DFT results

## U2Co2Al (P4/mbm), (100) slab, 7.0 Å film
PBEsol results
WF: 3.12 eV

## magnesium indium selenide (MgIn2Se4) (I-42m), (101) slab, 20.7 Å film
LDA results
VBM depth below vacuum: 6.10 eV

## oP10-iron tetraboride, point defect Al_{Fe}, 1 in 8
BEEF-vdW results
density of states N(E) averaged over approximately EF ± 0.4 eV: 0.357 states/eV per atom

## U2Ir2Sn (P4/mbm), point defect V_{U}^0, 30-atom cell
PBEsol results
density of states N(E) averaged over approximately EF ± 0.4 eV: 2.059 states/eV per atom
spin polarization near the Fermi level: 25.27 %
cell spin magnetic moment: 5.549 μ_B
maximum local spin moment: 0.784 μ_B

## HfRh6Ge3P (P-6m2), point defect Hf_{Ge}^0, 33-atom cell, from the pure elements
r2SCAN results
E_f: 0.54 eV

## RbLaW2O8 (C2/m), P substituting for O (site 4 of 5), 1 in 16
DD-RSH-CAM results
calculated largest gap near EF: 2.465 eV
calculated electronic gap between occupied and empty levels: 2.465 eV
cell spin magnetic moment: 1 μ_B

## BaMg2Ag2Ga2 (R-3m), (10-11) slab, 7.8 Å film
PBEsol results
surface energy σ: 0.99 J m-2

## Ga6AlSb7 (P1), point defect V_{Ga}^0 (site 4 of 6), 28-atom cell
HSE06 results
calculated largest gap near EF: 0.620 eV
calculated electronic gap between occupied and empty levels: 0.000 eV

## RhBi2 (P21/c), (001) surface, 9.3 Å film
r2SCAN+D3(BJ)-ATM results
surface energy σ: 0.94 J m-2

## MnFe3Te4 (P-43m)
HSE06 results
remark: not the ground state
calculated E_gap: 0.00 eV

## K2VCl3F (Immm)
HSE06 results
remark: not the ground state
maximum local spin moment: 2.404 μ_B

## WMoS2Te2 (R3m), point defect Sb_{Mo}, 1 in 4
r2SCAN+rVV10 results
a: 3.387 Å
unit-cell edge length c: 40.76 Å
average bond length at the dopant site (6 nearest neighbors): 2.851 Å
atomic volume change ΔΩ/Ω0: 3.482 %

## LaY3Cu4S4Te4 (P1)
HSE06 results
modulus of rigidity (Hill average): 29.45 GPa
VRH-averaged elastic modulus E: 76.94 GPa
E_mix (ref. YCuSTe and LaCuSTe, both P21/c): 2.574 meV/atom
Poisson's ratio (Voigt–Reuss–Hill average): 0.306
polycrystalline P-wave velocity: 4.162 km/s
polycrystalline transverse sound velocity: 2.200 km/s

## FeRh2Ge (I4/mmm), (100) slab, 5.9 Å film
HSE06 results
remark: doubtful: it includes the strain energy of another functional's geometry
surface energy σ: 1.91 J m-2

## La13Zn2 (P-1), point defect V_{Zn}^0, 30-atom cell, La-rich
SevenNet-0 (machine-learned potential) results
E_f: 0.35 eV

## Mg2Zn3O5 (Cm), point defect Mn_{Zn} (site 1 of 2), 1 in 9
r2SCAN results
a: 5.580 Å
b-axis lattice constant: 16.18 Å
unit-cell edge length c: 3.242 Å
average bond length at the dopant site (4 nearest neighbors): 2.039 Å
atomic volume change ΔΩ/Ω0: 0.740 %

## InSn2Sb3 (I4/mmm), point defect Se_{Sb} (next to 1 In and 5 Sn), 1 in 15
PBEsol results
energy of substitution: -0.74 eV

## ScRh3B4 (P63/m), point defect V_{Rh}^0, 32-atom cell
r2SCAN+SOC results
density of states N(E) averaged over approximately EF ± 0.4 eV: 0.232 states/eV per atom

## La2Ir4RhGe3 (C222), point defect Fe_{Ir} (site 1 of 3), 1 in 12
r2SCAN results
a: 6.003 Å
b-axis lattice constant: 6.000 Å
unit-cell edge length c: 10.31 Å
average bond length at the dopant site (4 nearest neighbors): 2.406 Å
atomic volume change ΔΩ/Ω0: -0.629 %

## Sc6FeZn5 (C2/m), point defect Y_{Sc} (next to 1 Fe, 6 Sc and 7 Zn), 1 in 12
r2SCAN+rVV10+SOC results
density of states N(E) averaged over approximately EF ± 0.4 eV: 0.614 states/eV per atom

## YPt2Ni3 (P6/mmm), point defect Lu_{Y}, 1 in 6
PBEsol results
energy of substitution: 0.12 eV

## Li4Ca3Si2N6 (C2/m), point defect O_{N} (4-fold site), 1 in 12
r2SCAN results
a: 5.896 Å
b-axis lattice constant: 9.686 Å
unit-cell edge length c: 5.900 Å
average bond length at the dopant site (2 nearest neighbors): 1.814 Å
atomic volume change ΔΩ/Ω0: 1.149 %

## TiWP2 (P-3m1)
BEEF-vdW results
density of states N(E) averaged over approximately EF ± 0.4 eV: 0.470 states/eV per atom

## Hf2TiGeO8 (P2), point defect V_{Hf}^0 (site 2 of 2), 36-atom cell
vdW-DF-C09 results
cell spin magnetic moment: 4 μ_B
maximum local spin moment: 1.100 μ_B

## YNi4Sb2 (P42/mnm)
HSE06 results
density of states N(E) averaged over approximately EF ± 0.4 eV: 0.495 states/eV per atom

## L12 FePd3 (Pm-3m), point defect Sc_{Pd}, 1 in 24
HSE12s results
density of states N(E) averaged over approximately EF ± 0.4 eV: 0.380 states/eV per atom
spin polarization near the Fermi level: -27.77 %
cell spin magnetic moment: 34.06 μ_B
maximum local spin moment: 4.054 μ_B

## LaCo2Pt3 (Cmmm)
r2SCAN results
magnetization M: 0.71 μ_B/atom

## boron monoselenide (BSe) (Fmm2)
evGW0@r2SCAN results
calculated smallest direct gap: 4.442 eV

## Mn2AlSi (I4/mmm), (100) slab, 5.6 Å film
r2SCAN results
average nearest-neighbor distance: 2.549 Å
separation of the film's two opposite outermost atomic planes: 4.091 Å
shortest interatomic contact: 2.512 Å

## CoPtCu2 (P4mm), (110) slab, 5.6 Å film
HSE06 results
magnetization M: 0.60 μ_B/atom

## InGa4NAs4 (R3m)
LDA results
remark: doubtful: it includes the strain energy of another functional's geometry
enthalpy of formation: -0.26 eV atom⁻¹

## Ni (Fm-3m), (311) surface, 11.5 Å film
r2SCAN results
remark: doubtful: it includes the strain energy of another functional's geometry
surface energy σ: 2.56 J m-2
experimental value: Ni (Fm-3m): mean surface energy = 2.28 J/m²